DFT results

With HSE06, we obtain for a neutral aluminum vacancy defect in TiCoAl in Cmcm, no. 63 (36-atom supercell) a DOS near EF (about ±0.4 eV) of 0.421 states/eV per atom.